Calculated properties

| compound | space group | case | method | remark | b(⁹¹Zr) (axial hf coupling, A∥ = a + 2b) [MHz] |
|---|---|---|---|---|---|
| HfZrO4 | Pc, No. 7 | La_Zr-Al_Hf associate, polar orthorhombic phase, Hf and Zr in alternate (001) planes, charge -1, spin 1/2, about C1 symmetry, nucleus: Zr with 7 O at 2.06 to 2.28 Å, 2.14 Å from the atom with the most spin | HSE06 | this charge is never the stable one; the isotropic part lacks core polarization | -0.36 |
| monoclinic ZrO2 | P21/c | Os on Zr's site, charge +3, spin 1/2, about C1 symmetry, nucleus: Zr with 7 O at 2.04 to 2.30 Å, 3.48 Å from the atom with the most spin | PBEsol on HSE06 geometries | hardly checked against measurements for such a metal; the isotropic part lacks core polarization | -2.48 |